Simulation summary

Calculations on the Zn$_{3}$Hg$_{2}$Se$_{4}$Te (010) surface [Imm2] (film thickness 8.4 Å) with GGA-PBEsol yield a surface energy γ of 0.3 J/m².

With HSE, we obtain for the Na$_{5}$HCl$_{4}$ (100) surface [I4/mmm] (film thickness 3.9 Å) a surface energy γ of 0.3 J/m².

Calculations on the PtU$_{2}$C$_{2}$ (110) surface [I4/mmm] (film thickness 9.8 Å) with GGA-PBEsol yield a surface energy γ of 1.6 J/m².

Calculations on In2GaAlS6(110) [C2/c] (film thickness 8.3 Å) with GGA-PBEsol yield a surface energy γ of 0.5 J/m².

With r²SCAN, we obtain for the In$_{2}$Pt (101) surface [I4/mcm] (film thickness 10.6 Å) a surface energy γ of 0.8 J/m².

With r²SCAN, we obtain for the CoRb$_{3}$H$_{6}$ (110) surface [Fm-3m] (film thickness 8.9 Å) a surface energy γ of 0.4 J/m².

With r²SCAN+rVV10, we obtain for the Zn$_{2}$Ni$_{5}$As (100) surface [I4/mmm] (film thickness 9.0 Å) a surface energy γ of 2.1 J/m².

Calculations on the Al$_{4}$Pt$_{2}$Ru (11-20) surface [R-3m] (film thickness 10.5 Å) with r²SCAN yield a surface energy γ of 1.9 J/m².